Calculated properties

the elementary step Mo(NH₂)Br₂* → MoBr₂* + NH₂* on the Mo/N termination of β-Mo₂N(001) was studied in rev-vdW-DF2 (remark: this method missed its lab check), where its activation energy (E_a) relative to the adsorbed reactant state equals 0.58 eV.
Within r²SCAN+rVV10//rev-vdW-DF2, the surface reaction CCHCHCC_ads → CHCC_ads + CHC_ads over Ru(101̄5) (remark: the same calculation in rev-vdW-DF2 missed its lab check) is found to have an activation energy (E_a) relative to the adsorbed reactant state of 1.07 eV.